| crystal | system | theory | nearest-neighbour Pb–Se distance, charge state +1 [Å] | Pb displacement from the ideal lattice site, charge state +1 [Å] | nearest-neighbour Pb–Se distance, charge state -1 [Å] | Pb displacement from the ideal lattice site, charge state -1 [Å] |
|---|---|---|---|---|---|---|
| orthorhombic Sb2Se3 | Pb_Sb center, at the 4c position, 6 × Se at ⟨d⟩ = 2.95 Å | HSE06 | 2.93 | 0.59 | 2.91 | 0.26 |